First-principles data

crystal & symmetry & system & method & remark & result \\
\hline
GaHf$_{2}$N & R3m & neutral missing Ga atom (V$_{Ga}$), 28-atom host supercell, chemical potentials taken from the elemental phases & HSE06 hybrid DFT & doubtful: it includes the strain energy of another functional's geometry & energy of formation 3.28 eV \\
GaZn$_{2}$CuSe$_{4}$ & R3m & - & SOGGA11 & - & mean density of states in a window of roughly ±0.4 eV centred on E$_{F}$ 0.200 states/eV per atom \\
Pt$_{2}$IrRuLa$_{8}$ & P2/m & Ga substituting for Pt (Ga$_{Pt}$), sublattice concentration 1/8 & MACE-MPA-0 (machine-learned potential) & - & substitution energy 1.96 eV \\
Al$_{8}$C$_{3}$N$_{4}$ & R$\bar{3}$m & F substituting for N (F$_{N}$) (site 2 of 2), sublattice concentration 1/12 & r2SCAN meta-GGA & - & mean density of states in a window of roughly ±0.4 eV centred on E$_{F}$ 0.079 states/eV per atom \\